Simulation summary

phenol adsorbed on bare W(110), coverage 0.88 per nm², intact; r2SCAN+rVV10; shortest bond from adsorbate C to surface W 2.18 Å; shortest bond from adsorbate O to surface W 2.35 Å; largest change in C-C bond length on adsorption 0.083 Å; largest change in C-O bond length on adsorption 0.053 Å; largest change in C-H bond length on adsorption 0.026 Å